An O atom (neighbours Ga at 1.84 Å (which has 4 O), Zn at 1.86 Å (3 O), Zn at 1.87 Å (4 O); 2.8 Å from the defect) at interstitial H (charge 0; as H on metal; nearest metals Zn at 1.8 Å, Zn at 1.9 Å, Zn at 3.0 Å, Ga at 3.2 Å and Zn at 3.3 Å) in Ga-Zn-O in the amorphous phase (Ga:Zn at. ratio 1:1) was studied in LAK on r2SCAN geometries (remark: a learned potential made the glass; the structure isn't a minimum in HSE06; this form is never the stable one in HSE06), where its ¹⁷O isotropic hfcc equals -18.5 MHz, its ¹⁷O hyperfine coupling Axx (smallest-magnitude principal value) equals -2.2 MHz, its principal ¹⁷O hyperfine coupling constant of intermediate magnitude equals -2.3 MHz and its largest-magnitude principal value of the ¹⁷O hyperfine tensor equals -51.0 MHz.
Within HSE06 on r2SCAN geometries, a Zn atom (bonded to 4 O; 3.29 Å from the defect) at interstitial H (charge -1; as H on metal; nearest metals Ga at 1.6 Å, Zn at 1.9 Å, Zn at 2.6 Å, Ga at 2.7 Å and Ga at 3.1 Å) in a-InGaZnO (In:Ga:Zn = 1:3:6) (remark: such values missed their lab check; a learned potential made the glass; usually not the lowest form at this charge) is found to have a ⁶⁷Zn NMR quadrupolar coupling parameter C_Q of 15.1 MHz.
Within transition-state theory on r2SCAN+rVV10, the reaction HexSH → SH* + C6H13* (HexSH = hexanethiol) on bare Cu(111) (0.88 nm² cell, gas at 10 Pa) (remark: this method missed its lab check on sticking probabilities; crowded by its periodic images; the product can fall back, so it assumes a further step that takes 1 s; with estimated vibrations) is found to have a log10(net TOF / s⁻¹) at 150 °C, without competing reactions of 2.1, a log10(net TOF / s⁻¹) at 250 °C, without competing reactions of 0.7, a log10(net TOF / s⁻¹) at 350 °C, without competing reactions of -1.7 and a log10(net TOF / s⁻¹) at 450 °C, without competing reactions of -3.4.
Within r2SCAN, wurtzite AlN with C and O substituting for 4.17% and 4.17% of the anions, respectively (variable-cell relaxation to zero stress, Al48C2N44O2 supercell) is found to have a static dielectric tensor component ε11 = ε22 at constant strain (3 ∥ c) of 7.98 and a static k value along c at fixed strain of 9.62.
Within B2GP-PLYP-D3(BJ)//ωB97X-D3(BJ), the gas-phase dissociative electron attachment e⁻ + YCl3(NCMe) → YCl2(NCMe) + Cl⁻ (NCMe: acetonitrile) (remark: not checked against measurements) is found to have a 0 K thermochemical threshold energy of 1.76 eV.
an isolated neutral C–Re atom pair (lowest-energy electronic solution found, classical scattering integral over the repulsive part of the pair potential, energy as ECM) was studied in scalar-relativistic Hartree-Fock (remark: not checked against measurements), where its elastic momentum-transfer cross section Qm at 100 eV equals 2.62 Å², its elastic momentum-transfer cross section Qm at 300 eV equals 1.60 Å², its elastic momentum-transfer cross section Qm at 1000 eV equals 0.796 Å² and its elastic momentum-transfer cross section Qm at 3000 eV equals 0.373 Å².
Within RPBE, interstitial C at an asymmetric Σ75 (3 -4 0)/(2 -11 10) GB in fcc Rh, 52.2° (site no. 1 of 141 in order of increasing energy from a machine-learning potential, 0.92 solutes per nm²) (remark: not checked against measurements) is found to have a solute segregation energy with respect to the most stable solute site in bulk Rh (negative for attraction) of -0.66 eV.
An O atom (bonded to 3 In at 2.02 to 2.39 Å) in In-Ga-O in the amorphous phase (In:Ga at. ratio 2:1) (defect-free quenched configuration #1) was studied in r2SCAN with semicore states (remark: such values missed their lab check; a learned potential made the glass), where its C_Q(¹⁷O) equals 5.52 MHz.
gaseous Al(CH2SiMe3)Cl2 (name: dichloro(trimethylsilylmethyl)aluminium) was studied in r2SCAN-D4//ωB97X-D3(BJ) (remark: not checked against measurements), where its adiabatic IE with rearrangement upon ionization equals 8.70 eV, its adiabatic EA equals 1.02 eV and its vertical photodetachment energy of the anion equals 2.07 eV.
rutile-type TiO2 with 2 substitutional Ga on the Ti sublattice and 1 vacancy on the O sublattice per 12-formula-unit cell (lowest arrangement found, stress-free, space group Pmm2, the ideal rutile cell's axes a ≤ b) was studied in r2SCAN+rVV10 (remark: not checked against measurements), where its lattice parameter along the a axis equals 4.581 Å, its b-axis lattice constant equals 4.581 Å, its c equals 2.960 Å, its V/Z equals 31.04 Å^3 and its maximum deviation from 90° of the angles between lattice vectors equals 1.2 degrees.
The reaction Si-CH3 + HF → Si-F + CH4 of one molecule with one Si-CH3 bond in amorphous SiCN:H with a hydrogen content of 39 at.% (simulation cell Si36N22C28H54) (site-averaged over 3 representative bonds) was studied in rev-vdW-DF2 on r2SCAN+rVV10 geometries (remark: the same calculation in r2SCAN+rVV10 missed its lab check on reaction energies; the glass is a bond-switching model), where its ΔE_rxn (vs. free molecule + empty glass, by-product removed to the gas phase, negative = favourable) equals -1.54 eV.
Within scalar-relativistic r2SCAN, an isolated neutral V–Sr atom pair (most stable electronic state found within the spin-unrestricted approach) is found to have a ⟨S²⟩ at 1.2 Å of 3.76, a ⟨S²⟩ at 1.3 Å of 3.77, a ⟨S²⟩ at 1.4 Å of 3.79, a ⟨S²⟩ at 1.5 Å of 3.81, a ⟨S²⟩ at 1.6 Å of 8.78 and a ⟨S²⟩ at 1.8 Å of 8.83.
Within ωB97M-V//ωB97X-D3(BJ), the gas-phase dissociation SnH(vinyl)⁺ (rearranged) → SnH + C2H3⁺ (remark: not checked against measurements) is found to have an energy of dissociation at 0 K of 4.58 eV.
F-covered GaN(10-10) at a coverage of 6.1 F atoms/nm², starting from the clean surface (0.99 nm² supercell) was studied in r2SCAN+rVV10 (remark: a rebuilt layer, which a real surface needn't reach), where its valence band maximum of the slab's upper half relative to vacuum equals -7.38 eV and its CBM of the slab's upper half vs. vacuum equals -5.21 eV.
Within HSE06 on r2SCAN geometries, an O atom (bonded to 1 In and 3 Zn; 3.98 Å from the defect) at interstitial H (charge -1; as a hydroxyl; nearest metals Zn at 2.6 Å, In at 2.7 Å, In at 2.8 Å, Zn at 2.9 Å and Zn at 2.9 Å) in In-Zn-O in the amorphous phase (In:Zn at. ratio 1:3) (remark: such values missed their lab check; a learned potential made the glass; it may ionize in a larger cell; metals trap two of the electrons, and in HSE06 such forms are almost never as stable as charge +1) is found to have a C_Q(¹⁷O) of -1.99 MHz.
gaseous Ru(allyl)Br (name: (allyl)bromoruthenium) was studied in ωB97M-V without VV10//ωB97X-D3(BJ), where its electric dipole moment equals 4.92 D.